PBEsol, from the optical spectrum predicts that Li2SnBi (No. 123) (wavelength: 633, thickness: 10) has a free-carrier plasma frequency ωp of 7.46 eV. r²SCAN+rVV10, from the optical spectrum gives ThSi2-type BaGe2 a free-carrier plasma frequency ωp of 2.81 eV. PBEsol, from the optical spectrum predicts that MgNi3Si7 (No. 167) (wavelength: 350, thickness: 10) has a free-carrier plasma frequency ωp of 3.39 eV. r²SCAN+rVV10, from the optical spectrum gives TiSiN2F (No. 160) a free-carrier plasma frequency ωp of 2.13 eV. r²SCAN, from the optical spectrum predicts that Na2Li2Cu4S5 (No. 166) has a free-carrier plasma frequency ωp of 3.01 eV. r²SCAN+rVV10, from the optical spectrum predicts that Be3Ti2N4 (No. 187) has a free-carrier plasma frequency ωp of 2.89 eV. r²SCAN+rVV10, from the optical spectrum gives ThPSe (P4/nmm) a free-carrier plasma frequency ωp of 4.87 eV. r²SCAN, from the optical spectrum predicts that NaAuSn (No. 62) has a free-carrier plasma frequency ωp of 4.03 eV. PBE, from the optical spectrum gives ScMgIn4 (No. 123) (wavelength: 300, thickness: 10) a free-carrier plasma frequency ωp of 5.44 eV. r²SCAN+rVV10, from the optical spectrum predicts that NbAg4S2 (No. 150) has a free-carrier plasma frequency ωp of 3.36 eV. PBEsol, from the optical spectrum predicts that Ti3As (No. 223) (wavelength: 800, thickness: 10) has a free-carrier plasma frequency ωp of 4.10 eV. PBEsol, from the optical spectrum gives CaPdZn4 (No. 187) (wavelength: 532, thickness: 10) a free-carrier plasma frequency ωp of 6.09 eV.